Formula; Symmetry; Case; Theory; Remark; n_H(295 K) from the magnitude of the mean Hall coefficient [×10²² cm⁻³]; Hall mobility per nm of mean free path at 295 K [cm2/V·s]
Al₃Pd₂La; P6/mmm; r2SCAN-optimized geometry; HSE06 + Boltzmann transport with a constant mean free path; the same calculation in r2SCAN missed its lab check; 6.20; 0.836
L21 AlNbNi₂; -; r2SCAN-optimized geometry; HSE06 + Boltzmann transport with a constant mean free path; "the same calculation in r2SCAN missed its lab check; the lattice has imaginary phonons at 295 K in one or more functionals"; 1.81; 2.51
alpha-MoSi2; I4/mmm; r2SCAN structure; LAK + Boltzmann transport with a constant mean free path; the same calculation in r2SCAN missed its lab check; 0.986; 0.957
Au₂Ni₄Si₇; C2/m; crystal structure from r²SCAN, cell edges b, c, a in order of increasing length; HSE06 + Boltzmann transport with a constant mean free path; "the same calculation in r2SCAN missed its lab check; so anisotropic that a polycrystal's value can lie far from the mean"; 0.747; 3.38
Ag₂SrSi₂; I4/mmm; r2SCAN-optimized geometry; HSE06 + Boltzmann transport with a constant mean free path; the same calculation in r2SCAN missed its lab check; 13.8; 0.292
NiLuGe₃; Cmmm; r²SCAN meta-GGA geometry, axes labelled b, a, c from longest to shortest; LAK + Boltzmann transport with a constant mean free path; "the same calculation in r2SCAN missed its lab check; so anisotropic that a polycrystal's value can lie far from the mean"; 7.36; 0.406
Rh₅Ge₃; Pbam; r²SCAN meta-GGA geometry, axes labelled b, a, c from longest to shortest; LAK + Boltzmann transport with a constant mean free path; the same calculation in r2SCAN missed its lab check; 7.17; 0.438
AlAuSc; P6̄2c; r2SCAN-optimized geometry; r2SCAN with spin–orbit coupling + Boltzmann transport with a constant mean free path; "the same calculation in r2SCAN missed its lab check; so anisotropic that a polycrystal's value can lie far from the mean"; 0.503; 3.98
Sn₂Cu₂Ca; C2/m; crystal structure from r²SCAN, cell edges b, c, a in order of increasing length; PBEsol + Boltzmann transport with a constant mean free path; the same calculation in r2SCAN missed its lab check; 2.75; 1.56
Zr6CoAs2; P-62m; r2SCAN structure; HSE06 + Boltzmann transport with a constant mean free path; "the same calculation in r2SCAN missed its lab check; so anisotropic that a polycrystal's value can lie far from the mean"; 1.47; 2.61
CdAu₃; Pm3̄m; r2SCAN-optimized geometry; PBEsol + Boltzmann transport with a constant mean free path; the same calculation in r2SCAN missed its lab check; 8.24; 0.845
Os₅Sc₂B₄; Pbam; r²SCAN meta-GGA geometry, axes labelled b, a, c from longest to shortest; LAK + Boltzmann transport with a constant mean free path; "the same calculation in r2SCAN missed its lab check; so anisotropic that a polycrystal's value can lie far from the mean"; 0.443; 2.09